First-principles data

[LDA] orthorhombic magnesium silicon nitride: enthalpy of formation = -1.53 eV/atom
[LDA] fluorite-type scandium(II) hydride: enthalpy of formation = -0.88 eV/atom [expt.: formation enthalpy -200 kJ/mol, or -0.691 eV/atom]
[rev-vdW-DF2] InAl5N6 (Cm) (remark: doubtful: it includes the strain energy of another functional's geometry): enthalpy of formation = -1.27 eV/atom
[r²SCAN] platinum molybdenum telluride (PtMoTe4) (P-6m2, #187) (remark: doubtful: it includes the strain energy of another functional's geometry): enthalpy of formation = -0.17 eV/atom
[GGA-PBE] HfVCSi (R3m) (remark: doubtful: it includes the strain energy of another functional's geometry): enthalpy of formation = -0.54 eV/atom
[GGA-PBEsol] titanium nickel silicide (Ti3NiSi8) (Cmmm, #65): enthalpy of formation = -0.34 eV/atom
[GGA-PBEsol] Sb2WS6 (Aea2, #41): enthalpy of formation = -0.20 eV/atom
[PET-OMAD-S (machine-learned potential)] TaZrS3Te (P3m1) (remark: doubtful: it includes the strain energy of another functional's geometry): enthalpy of formation = -1.07 eV/atom
[PET-MAD-S 1.6 (machine-learned potential)] intermetallic Ru3Ga4 (C2/m, #12): enthalpy of formation = -0.04 eV/atom
[PET-OMat-S (machine-learned potential)] Mg2SnS3 (P-3m1): enthalpy of formation = -1.04 eV/atom
[revPBE] Lu6ZnPbC2 (P4/mmm) (remark: doubtful: it includes the strain energy of another functional's geometry): enthalpy of formation = -0.45 eV/atom
[GGA-PBE] lead titanium tin oxide (Pb2TiSnO6) (P4/mmm, #123) (remark: doubtful: it includes the strain energy of another functional's geometry): enthalpy of formation = -1.74 eV/atom
[LDA] Ge3HfSn2O9 (P4mm, #99) (remark: doubtful: it includes the strain energy of another functional's geometry): enthalpy of formation = -1.89 eV/atom
[r²SCAN] PbSiGe2 (P-4m2) (remark: doubtful: it includes the strain energy of another functional's geometry): enthalpy of formation = 0.22 eV/atom
[GGA-PBE] intermetallic TiMoCoNi (F-43m, #216): enthalpy of formation = -0.05 eV/atom
[SevenNet-0 (machine-learned potential)] roaldite (tetrairon mononitride): enthalpy of formation = -0.04 eV/atom [expt.: formation enthalpy -11.1 kJ/mol (γ', 298 K)]
[PET-MAD-S 1.6 (machine-learned potential)] intermetallic LaAgAl3 (I4mm, #107): enthalpy of formation = -0.47 eV/atom
[MACE-MPA-0 (machine-learned potential)] C15 HfW2: enthalpy of formation = -0.18 eV/atom
[r²SCAN] Zr2WTiSi4 (Pm): enthalpy of formation = -0.62 eV/atom
[PBE+D3(BJ)] Pt4ZrSe10 (P-3m1): enthalpy of formation = -0.57 eV/atom
[PET-OMat-S (machine-learned potential)] iron phosphide (Fe4P) (Pm-3m, #221): enthalpy of formation = 0.40 eV/atom
[GGA-PBE] ZrSiGe2 (Cm, #8): enthalpy of formation = -0.14 eV/atom
[GGA-PBE] In4NPSb2 (R3m, #160): enthalpy of formation = 0.12 eV/atom
[GGA-PBEsol] zirconium vanadium silicide (ZrV3Si8) (Cm, #8): enthalpy of formation = -0.43 eV/atom